SiC (space group P3m1) (+3% uniaxial strain along [11-20], other dimensions held) was studied in PET-OMAD-S (machine-learned potential), where its lowest optical phonon at the zone centre (negative if imaginary) equals 159.1 cm⁻¹. eta-AuSn<sub>4</sub> (space group No. 68) (under uniaxial strain of +0.8% in the [001] direction) was studied in r²SCAN, where its lowest optical phonon at the zone centre (negative if imaginary) equals 31.37 cm⁻¹. Within HSEsol, SrCaZnGa (space group F-43m) is found to have a lowest optical phonon at the zone centre (negative if imaginary) of 68.10 cm⁻¹. CaB2GeO6 (space group R-3) was studied in r²SCAN, where its lowest optical phonon at the zone centre (negative if imaginary) equals 186.6 cm⁻¹.